1. MoSeTe, two-dimensional crystal, in-plane εxx = εyy = +2.4%: GGA-PBE electron affinity 4.17 eV
2. Sb₂Se₃ (P6₁, hexagonal): PET-OMAD-S (machine-learned potential) formation energy -0.15 eV per atom; vs experiment: Sb2Se3 (Pnma): formation enthalpy -30.5 kcal/mol (298 K, high-temperature calorimetry)
3. Li2CdMn3O8 (R-3m), +3% biaxial strain in the (11-20) plane: GGA-PBE lattice constant a 5.907 Å, lattice constant c 17.06 Å, density 4.139 g/cm³, mean distance to the nearest neighbour 1.930 Å, shortest distance from O to its first shell of neighbours 1.872 Å, longest distance from O to its first shell of neighbours 1.977 Å
4. Ag₂VOF₅ (P3₁, trigonal): PBE+U volume 14.7 Å³ per atom